First-principles data

[r²SCAN] wurtzite GaN in P63mc, Hf on Ga's site, charge +1: displacement of Hf from the lattice site = 0.04 Å
[r²SCAN] beta-Si3N4 in P63/m, Hf on Si's site, neutral: displacement of Hf from the lattice site = 0.14 Å
[r²SCAN] ZnInGaO₄ in R3m, no. 160, Hf_In, ordered model, q = +1: displacement of Hf from the lattice site = 0.03 Å